{"compound": "Ba2AuO2Br", "space_group": "R-3m", "method": "HSE06 hybrid DFT", "formation energy from the elements [eV/atom]": -2.13}
{"compound": "TaIr3Al2", "space_group": "P4/mmm", "system": "at 5 GPa", "method": "r2SCAN meta-GGA", "a-axis length [Å]": 2.900, "length of lattice vector c [Å]": 9.946, "crystal density [g/cm³]": 16.11, "average nearest-neighbor distance ⟨d_NN⟩ [Å]": 2.600}
{"compound": "RaSr2Cd6As6", "space_group": "P-31m", "method": "r2SCAN meta-GGA", "cell volume per atom [Å³/atom]": 27.0}
{"compound": "TiIrRhIn", "space_group": "I-4m2", "method": "PET-MAD-S 1.6 (machine-learned potential)", "remark": "without LO-TO splitting", "maximum zone-center phonon frequency (no LO-TO splitting) [1/cm]": 239}
{"compound": "TaCu2Al", "space_group": "P4/mmm", "method": "PET-OMat-S (machine-learned potential)", "formation energy from the elements [eV/atom]": -0.12}
{"compound": "MnIrCoSn", "space_group": "F-43m", "system": "[110] axis strained uniaxially by +2%", "method": "DFT-LDA", "density of states N(E) averaged over approximately E_F ± 0.2 eV [states/eV per atom]": 0.314, "mean carrier speed at the Fermi energy [10⁵ m/s]": 5.300, "spin polarization near the Fermi level [%]": 65.78, "highest spin moment of any atom [μB]": 3.475}
{"compound": "TiTaMoCo", "space_group": "F-43m", "method": "r2SCAN meta-GGA", "a-axis length [Å]": 6.184, "crystal density [g/cm³]": 10.78, "average nearest-neighbor distance ⟨d_NN⟩ [Å]": 2.678}
{"compound": "V2PtPdGa2", "space_group": "P-6m2", "method": "HSE06 hybrid DFT", "remark": "not the ground state; doubtful", "calculated band gap [eV]": 0.00}
{"compound": "Ti2Co2Cu2GaAl", "space_group": "P-4m2", "method": "r2SCAN+rVV10", "density of states N(E) averaged over approximately E_F ± 0.2 eV [states/eV per atom]": 0.868}
{"compound": "Pd2Au3AgIn3", "space_group": "P-62m", "system": "at 2.5 GPa", "method": "DFT (PBEsol)", "remark": "doubtful", "density of states N(E) averaged over approximately E_F ± 0.2 eV [states/eV per atom]": 0.317}
{"compound": "MnNi3Ga2", "space_group": "P-3m1", "system": "spin-parallel state", "method": "OFR2", "net magnetization [μB/atom]": 0.65}
{"compound": "Zn2HgS2Te", "space_group": "Cm", "method": "Stillinger-Weber (force field)", "bulk modulus K [GPa]": 77}
{"compound": "KPF6", "space_group": "R-3", "system": "shear strain of +3.6% between the [0001] and [11-20] directions", "method": "r2SCAN meta-GGA", "remark": "doubtful: the cell may not be fully relaxed", "hole eff. mass (directional harmonic avg.) [mₑ]": 6.081}
{"compound": "Si4Ge3Sn", "space_group": "Pmm2", "system": "+3% biaxial strain in the (010) plane", "method": "B3LYP", "calculated min. direct gap [eV]": 1.478}
{"compound": "Al5InN6", "space_group": "P2/m", "method": "r2SCAN meta-GGA", "calculated min. direct gap [eV]": 4.388}
{"compound": "KAuCdS2", "space_group": "P2/c", "method": "mBEEF", "formation energy from the elements [eV/atom]": -0.84}